DFT results

| compound | space group | system | method | result |
|---|---|---|---|---|
| SnRh6W | P4/mmm, No. 123 | V(Rh)⁰ center (next to 8 Rh and 4 Sn), supercell size: 32 atoms | DFT-PBEsol | D(E) averaged from about 0.4 eV below to about 0.4 eV above E_F 0.701 states/eV per atom |
| cubic FeBaO3 | Pm-3m, No. 221 | Ta(Ba) center, substitution level 1/8 | AM05 | D(E) averaged from about 0.4 eV below to about 0.4 eV above E_F 0.318 states/eV per atom; spin polarization near E_F -35.76 %; largest on-site spin moment 2.975 μ_B |
| AlTa4C3 | P6_3/mmc, No. 194 | F(C) center (site 2 of 2), with 4.17% fluorine | OFR2 | D(E) averaged from about 0.4 eV below to about 0.4 eV above E_F 0.314 states/eV per atom |
| Co4FeTa | F-43m, No. 216 | V(Ta)⁰ center, supercell size: 24 atoms | EV93 | D(E) averaged from about 0.4 eV below to about 0.4 eV above E_F 1.120 states/eV per atom; spin polarization near E_F -60.86 %; total magnetic moment per cell 31.47 μ_B; largest on-site spin moment 2.800 μ_B |
| Ca6O5F | C2/m, No. 12 | Cl(O) center (site 3 of 3), substitution level 1/15 | r²SCAN+SOC | D(E) averaged from about 0.4 eV below to about 0.4 eV above E_F 0.225 states/eV per atom |
| PbSi5Ge6 | P3m1, No. 156 | P(Ge) center (site 2 of 6), substitution level 1/18 | DFT-r2SCAN | D(E) averaged from about 0.4 eV below to about 0.4 eV above E_F 0.181 states/eV per atom |
| AuNi8 | I4/mmm, No. 139 | Au(Ni)⁰ center (next to 2 Au and 10 Ni), supercell size: 27 atoms | DFT-PBEsol | D(E) averaged from about 0.4 eV below to about 0.4 eV above E_F 1.493 states/eV per atom; spin polarization near E_F -61.19 %; total magnetic moment per cell 12.82 μ_B; largest on-site spin moment 0.618 μ_B |
| Pt4Y3Ge4 | C2/m, No. 12 | V(Ge)⁰ center (3-fold site), supercell size: 33 atoms | DFT-HSE06 | D(E) averaged from about 0.4 eV below to about 0.4 eV above E_F 0.276 states/eV per atom |